Computed values

- Ca4Ag3Si (space group R-3m): r2SCAN V/N 24.4 Å³ per atom
- Zn₂NbTi₃ (space group Cmmm): r2SCAN V/N 16.0 Å³ per atom
- Y₃Ca₄S₈ (space group C2/m): r2SCAN V/N 23.4 Å³ per atom
- Cu₃Ca₂Si (space group Cm): r2SCAN V/N 18.3 Å³ per atom
- Zn₄Ag₃Mg (space group Immm): r2SCAN V/N 15.8 Å³ per atom
- AgCuPd₂ (space group R3̄m): r2SCAN V/N 14.7 Å³ per atom
- CoZnIn (space group Pmmm): r2SCAN V/N 17.0 Å³ per atom
- Zn₃Mo₂Sc₄C₃ (space group C2/c): r2SCAN V/N 15.3 Å³ per atom